an extra Li atom in amorphous InGaZnO4, charge +1, mean over cells by HSE06 on r²SCAN geometries (remark: not checked against measurements; a learned potential made the glass) -> diffusion barrier for 10 Å of travel starting at the global-minimum site 1.57 eV